silicon-I, interstitial H paired with Pt at a substitutional site, charge +1, Cs symmetry, atom: the defect's H, with 1 Pt and 1 Si as neighbours by r2SCAN meta-GGA (remark: the structure may be metastable in r2SCAN; may depend on the cell's size and k-points) -> largest principal self-force constant with all other atoms frozen 11.5 eV/Å², self-force constant along the middle principal axis with the rest of the lattice frozen 2.93 eV/Å², on-site IFC (softest axis, other atoms fixed) 0.66 eV/Å², H − D isotopic difference in harmonic zero-point vibrational energy (ZPVE) 55 meV
monoclinic HfO2 [P21/c], C on O's site next to S on O's site, charge +2, at a 3-fold site of O, C1 symmetry, atom: the defect's C, with 1 O, 1 S and 2 Hf as neighbours by r2SCAN meta-GGA (remark: the structure may be metastable in r2SCAN) -> largest principal self-force constant with all other atoms frozen 25.6 eV/Å², self-force constant along the middle principal axis with the rest of the lattice frozen 14.5 eV/Å², on-site IFC (softest axis, other atoms fixed) 11.6 eV/Å²
alpha-quartz silica [P3221], Ge incorporated on the Si sublattice paired with C incorporated on the O sublattice, charge -1, C1 symmetry, atom: the defect's C, with 1 Si and 1 Ge as neighbours by r2SCAN meta-GGA -> largest principal self-force constant with all other atoms frozen 40.7 eV/Å², self-force constant along the middle principal axis with the rest of the lattice frozen 12.2 eV/Å², on-site IFC (softest axis, other atoms fixed) 3.67 eV/Å²